formula  space group  case  method  remark  result
orthorhombic PtSi2Zr  Cmcm  -  PBEsol  -  D(E) averaged from about 0.2 eV below to about 0.2 eV above EF 0.195 states/eV per atom; Hill shear modulus 75.57 GPa; VRH Young's modulus 197.4 GPa; isotropic Poisson ratio (VRH) 0.306; polycrystalline longitudinal sound velocity 5.551 km/s; aggregate shear-wave velocity VS 2.933 km/s
tetragonal Ag4Zn5  I4/mmm  (100)-oriented surface, 8.2 Å film  PBEsol  -  D(E) averaged from about 0.2 eV below to about 0.2 eV above EF 0.329 states/eV per atom
hexagonal Rh3Ru4  P63/m  (0001)-oriented surface, 4.3 Å film  LDA  -  D(E) averaged from about 0.2 eV below to about 0.2 eV above EF 1.423 states/eV per atom
WSi2C3  Imm2  -  HISS  -  D(E) averaged from about 0.2 eV below to about 0.2 eV above EF 0.227 states/eV per atom
tetragonal CoGdSi3  I4mm  (100)-oriented surface, 4.0 Å film  r2SCAN  -  D(E) averaged from about 0.2 eV below to about 0.2 eV above EF 0.376 states/eV per atom; spin polarisation near the Fermi level -23.70 %; maximum local spin moment 7.124 μ_B
monoclinic AgAl6Cu2Ni  Cm  (010)-oriented surface, 4.1 Å film  LDA  doubtful  D(E) averaged from about 0.2 eV below to about 0.2 eV above EF 0.431 states/eV per atom
AuCu2La  -  (11-20) slab, about 9 Å thick (on the ordered crystal's own axes)  r2SCAN  -  D(E) averaged from about 0.2 eV below to about 0.2 eV above EF 0.564 states/eV per atom
hexagonal Fe3PW2  P63/mmc  (10-10)-oriented surface, 4.1 Å film  r2SCAN  -  D(E) averaged from about 0.2 eV below to about 0.2 eV above EF 0.873 states/eV per atom; spin polarisation near the Fermi level -18.29 %; maximum local spin moment 2.843 μ_B
Ni2Al5  C2/c  (001) surface, 13.2 Å film  HSE03  -  D(E) averaged from about 0.2 eV below to about 0.2 eV above EF 0.340 states/eV per atom
tetragonal Ca2PSb2Sc2  I4/mmm  (100)-oriented surface, 7.2 Å film  r2SCAN+SOC  -  D(E) averaged from about 0.2 eV below to about 0.2 eV above EF 0.639 states/eV per atom
trigonal Rh2Ru  P-3m1  -  MS-PBEl  -  D(E) averaged from about 0.2 eV below to about 0.2 eV above EF 1.023 states/eV per atom; average Fermi velocity 5.586 10⁵ m/s
CrIr  P-6m2  -  r2SCAN+SOC  -  D(E) averaged from about 0.2 eV below to about 0.2 eV above EF 0.873 states/eV per atom